{"compound": "SiF3", "space_group": "Fm-3m, cubic", "method": "WC", "formation enthalpy [eV atom⁻¹]": -2.56}
{"compound": "NaSbO2", "space_group": "C2/c", "method": "PBEsol+D3(BJ)", "remark": "doubtful: it includes the strain energy of another functional's geometry", "formation enthalpy [eV atom⁻¹]": -1.62}
{"compound": "CuHf2As3", "space_group": "P-4m2, tetragonal", "method": "OFR2", "calculated energy gap [eV]": 0.00}
{"compound": "SrTlB2O6", "space_group": "R-3", "method": "r2SCAN", "calculated energy gap [eV]": 0.00}